Computed values

r2SCAN predicts that Al<sub>3</sub>IrTi<sub>2</sub> in P6<sub>3</sub>/mmc, #194 has a J<sub>s</sub> of 0.29 T and a spin polarization P at the Fermi energy of 30 %.

r2SCAN+U predicts that AcCrP<sub>2</sub>O<sub>8</sub> in P-3, #147 has a J<sub>s</sub> of 0.24 T.